DFT results

r2SCAN on HSE06 geometries predicts that a defect pair of O at an interstitial site and O at an interstitial site in 4H-carborundum (4H polytype, q = -1, S = 1/2, ~C1) (remark: this charge is never the stable one) has a net spin magnetization summed over all C sites of 0.64 electrons, a net spin magnetization summed over all O sites of 0.26 electrons and a net spin magnetization summed over all Si sites of 0.10 electrons.